DFT results

gaseous ZrHF⁻ (doublet, anion of: fluorohydridozirconium) was studied in r²SCAN-D4//ωB97X-D3(BJ), where its electronic energy of the quartet relative to the doublet equals 0.10 eV.

Within PBEsol ΔSCF on r²SCAN+rVV10 geometries, a C atom (bonded to H, O and 2 C) of gaseous isopropoxodimethylindium (InMe2(OiPr)) (isolated molecule) (remark: its lab check passed, but lacked some of these elements) is found to have a core-level C 1s binding energy (from the vacuum level, calibrated to one measured line) of 291.41 eV and a core-level C 1s binding-energy shift (relative to C bonded to 4 H in gaseous CH4) of 0.57 eV.

Within r²SCAN+rVV10, a Ge atom (bonded to 3 Cu of the surface) of reacted GeI4 (split into GeI (on Cu) and 3 × I (on Cu)) on adsorbate-free Cu (111) facet (coverage = 1.14/nm2) (remark: other products may be lower) is found to have a shortest bond length Ge-Cu (to the surface) of 2.37 Å, a longest bond length Ge-Cu (to the surface) of 2.68 Å and a height above the adsorbate-free surface's top heavy atom of 1.9 Å.

LaRuSi2 in P21/m (r2SCAN structure, axes b < a < c) was studied in LAK + Boltzmann transport with a constant mean free path (remark: not checked against measurements), where its transverse orbital magnetoresistance Δρ/ρ (averaged over three axes, with field times mean free path at 100 T nm) equals 1.2 %, its transverse orbital magnetoresistance Δρ/ρ (averaged over three axes, with field times mean free path at 1000 T nm) equals 31 %, its longitudinal orbital magnetoresistance Δρ/ρ (averaged over three axes, with field times mean free path at 100 T nm) equals 0.63 % and its longitudinal orbital magnetoresistance Δρ/ρ (averaged over three axes, with field times mean free path at 1000 T nm) equals 14 %.

Within PBE0-D3(BJ) on r²SCAN+rVV10 geometries, one He atom in TiO2 (amorphous) (remark: not checked against measurements; a learned potential made the glass; in some cells what the saddle joins is unconfirmed, or the barrier is only a lower bound for its path) is found to have a barrier to permeation (highest point of the easiest path through the glass, relative to the free gas, median over 5 cells) of 1.28 eV and a barrier to diffusion (highest point of the easiest path through the glass, relative to the lowest site, median over 5 cells) of 1.15 eV.

An In atom (neighbours O at 2.09, 2.09, 2.14, 2.15 and 2.20 Å; nearest metal Ga at 2.79 Å; 4.57 Å from the defect) at an O vacancy (charge +1; the missing O was bonded to 1 In and 2 Ga; nearest metals Ga at 1.9 Å, In at 2.2 Å, Ga at 2.6 Å, Zn at 3.2 Å and Zn at 3.3 Å) in low-density amorphous structure of InGaZnO4 at 4.75 grams per cubic centimetre was studied in HSE06 on r²SCAN geometries (remark: not checked against measurements; a learned potential made the glass; this method's Ga and In couplings were 30 to 70% too small in two measured radicals; the isotropic part lacks core polarization; this form is never the stable one in HSE06), where its isotropic ¹¹⁵In hyperfine coupling equals 133 MHz, its principal ¹¹⁵In hyperfine value (smallest in size) equals 129 MHz, its principal ¹¹⁵In hyperfine value (middle in size) equals 130 MHz and its principal ¹¹⁵In hyperfine value (largest in size) equals 139 MHz.

A free-standing 0.68 nm thick (11-20) film of Ru in P63/mmc (5 atomic layers) was studied in PBEsol on rescaled r²SCAN geometries (remark: not checked against measurements), where its excess energy over the bulk crystal (0 K) equals 0.949 eV/atom and its excess energy per nominal surface area (0 K) equals 3.84 J/m².

Within rev-vdW-DF2, the reaction MoCp(CO)2(NO)* → MoCp(CO)(NO)* + CO* on Mo(110) precovered with 4.6 H per nm² (A = 1.75 nm²) (remark: this method missed its lab check on clean surfaces' barriers) is found to have an activation barrier from the adsorbed reactant of 0.57 eV, an energy of the transition state relative to the gas-phase reactant of -5.52 eV and an energy of the transition state less that on the clean surface, both relative to the gas of 0.07 eV.

A Ga atom (bonded to 4 O; 3.74 Å from the defect) at interstitial H (charge -1; as a hydroxyl; nearest metals In at 2.6 Å, Ga at 2.6 Å, In at 2.6 Å, Ga at 2.9 Å and Ga at 3.3 Å) in amorphous In-Ga-Zn oxide (In:Ga:Zn = 1:2:1) was studied in LAK on r²SCAN geometries (remark: such values missed their lab check; a learned potential made the glass; metals trap two of the electrons, and in HSE06 such forms are almost never as stable as charge +1; includes a lasting rearrangement of the glass), where its quadrupole coupling C_Q of ⁷¹Ga equals 18.7 MHz.

the bimolecular gas-phase exchange IrF6 + Al(CH3)3 → Ir(CH3)F5 + Al(CH3)2F was studied in ωB97X-D3(BJ), where its Ir-F distance (reacting bond in the first reactant) equals 1.83 Å, its Ir-F Mayer bond order (reacting bond in the first reactant) equals 0.96, its Hirshfeld charge on the Ir in the first reactant equals 0.87 e, its Al-C distance (reacting bond in the second reactant) equals 1.96 Å, its Al-C Mayer bond order (reacting bond in the second reactant) equals 1.05 and its Hirshfeld charge on the Al in the second reactant equals 0.59 e.

Within rev-vdW-DF2, the reaction cyclo[C(CH3)(NCH3)N(CH3)Si]* → SiN(C(CH3)(NCH3))(CH3)* on Ir(111) (remark: not checked against measurements) is found to have a reaction energy (each species adsorbed separately) of -0.18 eV.

Within scalar-relativistic MP2, the oxygen–silver neutral-atom pair in isolation (lowest electronic state found, relative to the separated-atom limit) (remark: not checked against measurements) is found to have an interaction energy (0.5 Å apart) of 760.5 eV, an interaction energy (0.6 Å apart) of 413.0 eV, an interaction energy (0.7 Å apart) of 232.5 eV, an interaction energy (0.8 Å apart) of 136.4 eV, an interaction energy (0.9 Å apart) of 82.19 eV and an interaction energy (1 Å apart) of 49.87 eV.